Calculated properties

formula; symmetry; case; method; result
LaTa2O6; C2/m; -; r²SCAN, for the best-conducting or the mean polarisation; "photon energy at which transitions between bands give an ε2 of 1 for the best-conducting or the mean polarisation 4.92 eV; energy of the lowest plasmon for the best-conducting or the mean polarisation 2.00 eV"
Ti2NbBi; P42/mmc; (212) surface; r²SCAN; work function 3.72 eV
trigonal Al2Bi4S9; #165; -; strained cells' levels (r²SCAN, without spin-orbit coupling); holes' deformation potential 1.8 eV
tetragonal Ag4BaTe3; #123; element: Te; a learned potential, harmonic, on a structure that the potential relaxed and DFT didn't; "lowest optical phonon at Γ (negative if imaginary) by a learned potential 29 cm⁻¹; highest phonon at Γ without the LO shift by a learned potential 145 cm⁻¹; lowest phonon among the waves that double the cell (negative if imaginary) by a learned potential -8 cm⁻¹; top of the phonon spectrum by a learned potential 151 cm⁻¹"